Calculated properties

amorphous InGaZnO4 (cooled at 270 K/ps), H atom (neighbours Ga at 1.55 Å (which has 3 O); nearest O at 2.79 and 2.84 Å) at an O vacancy holding one H (charge -1; as H on metal; the missing O was bonded to 1 In, 1 Ga and 2 Zn; nearest metals Ga at 1.9 Å, Zn at 2.4 Å, Zn at 2.5 Å, In at 2.9 Å and Ga at 3.4 Å) | LAK on r²SCAN geometries (remark: such values missed their lab check, which had only other elements; a learned potential made the glass; it may ionize in a larger cell; metals trap two of the electrons, and in HSE06 such forms are almost never as stable as charge +1) | quadrupole coupling C_Q of ²H: 0.083 MHz | field-gradient asymmetry η: 0.01